Simulation summary

Crystal & System & Functional & Remark & Result \\
\hline
bare β-Ga2O3(010) & ordered monolayer of the amine C8H19N (R-NH2 → RNH2*, R = octyl) & BEEF-vdW on rev-vdW-DF2 geometries & not checked against measurements; the uncoated surface has a lower, rebuilt form; a small difference, which magnifies errors; at one density or more, includes a rearrangement of the surface & reaction energy per added molecule (on going from 1.46 to 2.91 per nm², negative if favourable) -1.6 eV; reaction energy per added molecule (on going from 2.91 to 4.37 per nm², negative if favourable) -1.4 eV \\
adsorbate-free Al(111) surface & ordered monolayer of the phosphonic acid C10H6F17O3P (R-PO(OH)2 → RPO3H* + ½ H2, R = 1H,1H,2H,2H-perfluorodecyl) & rev-vdW-DF2 & not checked against measurements; a thicker slab binds a little more weakly; a small difference, which magnifies errors & reaction energy per added molecule (on going from 2.42 to 2.90 per nm², negative if favourable) -3.3 eV; reaction energy per added molecule (on going from 2.90 to 3.63 per nm², negative if favourable) -2.5 eV \\
bare monoclinic ZrO2(-111) & ordered monolayer of the phosphonic acid C12H11O3P (R-PO(OH)2 → RPO3H* + H*, R = biphenyl-4-yl, H* on a surface anion) & rev-vdW-DF2 & not checked against measurements; a small difference, which magnifies errors; at one density or more, a proton has passed between the heads, so the equation gives their average form; at one density or more, protons moved, so the layer isn't quite the equation's product & reaction energy per added molecule (on going from 2.25 to 4.51 per nm², negative if favourable) -2.5 eV \\
adsorbate-free Ta(110) surface & ordered monolayer of the carboxylic acid C3H6O2 (R-COOH → RCOO* + ½ H2, R = ethyl) & r2SCAN+rVV10 on rev-vdW-DF2 geometries & not checked against measurements; a small difference, which magnifies errors; at one density or more, a carboxylate has bent over, and binds through its carbon too & reaction energy per added molecule (on going from 3.72 to 4.35 per nm², negative if favourable) -2.9 eV; reaction energy per added molecule (on going from 4.35 to 5.21 per nm², negative if favourable) -2.8 eV \\
bare Ni(111) & ordered monolayer of the thiol C11H22S (R-SH → RS* + ½ H2, R = undec-10-enyl) & BEEF-vdW on rev-vdW-DF2 geometries & not checked against measurements; a small difference, which magnifies errors & reaction energy per added molecule (on going from 3.85 to 4.81 per nm², negative if favourable) -2.1 eV; reaction energy per added molecule (on going from 4.81 to 5.50 per nm², negative if favourable) -2.5 eV \\
adsorbate-free Au(111) surface & ordered monolayer of the phosphonic acid C18H39O3P (R-PO(OH)2 → RPO3* + H2, R = octadecyl) & rev-vdW-DF2 & not checked against measurements; without the herringbone reconstruction; a small difference, which magnifies errors & reaction energy per added molecule (on going from 3.43 to 3.92 per nm², negative if favourable) -0.3 eV; reaction energy per added molecule (on going from 3.92 to 4.58 per nm², negative if favourable) -0.1 eV \\
clean RuAl(110) surface & ordered monolayer of the carboxylic acid C9H18O2 (R-COOH → RCOO* + ½ H2, R = octyl) & optB88-vdW on rev-vdW-DF2 geometries & not checked against measurements; r2SCAN+rVV10's magnetism here may be an artefact; a small difference, which magnifies errors & reaction energy per added molecule (on going from 3.19 to 3.99 per nm², negative if favourable) -2.9 eV; reaction energy per added molecule (on going from 3.99 to 5.32 per nm², negative if favourable) -2.4 eV \\
adsorbate-free Ti(0001) surface & ordered monolayer of the phosphonic acid C10H6F17O3P (R-PO(OH)2 → RPO3H* + ½ H2, R = 1H,1H,2H,2H-perfluorodecyl) & BEEF-vdW on rev-vdW-DF2 geometries & not checked against measurements; r2SCAN+rVV10's magnetism here may be an artefact; a small difference, which magnifies errors; at one density or more, a packing that reacted further is lower, so the layer may not last; at one density or more, without spin, though the layer may be magnetic & reaction energy per added molecule (on going from 2.25 to 2.69 per nm², negative if favourable) -3.8 eV \\
adsorbate-free Ru(0001) surface & ordered monolayer of C6H6O (R-OH → RO* + ½ H2, R = phenyl) & optB88-vdW on rev-vdW-DF2 geometries & not checked against measurements; a small difference, which magnifies errors; at one density or more, a ring has leant over, and binds through its carbons & reaction energy per added molecule (on going from 3.17 to 3.97 per nm², negative if favourable) -3.2 eV; reaction energy per added molecule (on going from 3.97 to 4.54 per nm², negative if favourable) 2.4 eV \\
bare tetragonal SrTiO3(001), TiO2-ended & ordered monolayer of the phosphonic acid C6H7O3P (R-PO(OH)2 → RPO3H* + H*, R = phenyl, H* on a surface anion) & rev-vdW-DF2 & not checked against measurements; a small difference, which magnifies errors; at one density or more, not every molecule is bonded to the surface; at one density or more, protons moved, so the layer isn't quite the equation's product & reaction energy per added molecule (on going from 3.30 to 4.95 per nm², negative if favourable) -1.3 eV \\
Si(111), with one OH on each top Si atom & ordered monolayer of the aminosilane C22H49NSi (O-H* + R-SiMe2(NMe2) → O-SiMe2R* + HNMe2, R = octadecyl) & rev-vdW-DF2 & not checked against measurements; a small difference, which magnifies errors & reaction energy per added molecule (on going from 2.23 to 2.61 per nm², negative if favourable) -2.3 eV; reaction energy per added molecule (on going from 2.61 to 3.13 per nm², negative if favourable) 0.1 eV \\
adsorbate-free Pt(111) surface & ordered monolayer of the phosphonic acid C11H23O3P (R-PO(OH)2 → RPO3H* + ½ H2, R = undec-10-enyl) & optB88-vdW on rev-vdW-DF2 geometries & not checked against measurements; a small difference, which magnifies errors; at one density or more, includes a rearrangement of the surface & reaction energy per added molecule (on going from 4.28 to 5.00 per nm², negative if favourable) -2.4 eV \\